r2SCAN meta-GGA gives La₁₀Sn₃Bi₃ (space group P6̄2m, #189) a site moments (Sn) of -0.08 μB and a site moments (Bi) of -0.05 μB.
r2SCAN meta-GGA gives FeCoAs₄ (space group P2/m, #10) a shear modulus of 109 GPa, a Young's modulus of 258 GPa, a Poisson ratio of 0.18, a density of 7.49 g/cm³, a hydrostatic bulk modulus of 131 GPa and a universal anisotropy index of 0.66.
r²SCAN+U shifted to the HSE06 gap gives Sr2CrRuO6 (space group C2/m) a refractive index at 589 nm (along b) of 3.07, a refractive index at 589 nm (nearly perpendicular to the ab plane) of 3.08 and a refractive index at 589 nm (at 5° from a) of 3.09.
r2SCAN meta-GGA predicts that Ru₂Si (space group Pnma, #62) has an absorption of a small sphere in water (400 to 700 nm) of 10 μm²/μm³ and an absorption of a small sphere in water (700 to 1350 nm) of 3.4 μm²/μm³.